Calculated properties

According to HSE06 hybrid DFT, BSi2As [#122] ((100) plane strained biaxially by -0.5%) has a cell volume per atom of 16 Å³/atom.

According to DFT-LDA, Ga2Au2S3Se [#5] has a cell volume per atom of 21 Å³/atom.

According to optPBE-vdW, BiSbAs2 [#160] (uniaxially strained by -0.5% along [1-100]) has a cell volume per atom of 30 Å³/atom.

According to r2SCAN meta-GGA, RbLi2PSe3S [#8] has a cell volume per atom of 25 Å³/atom.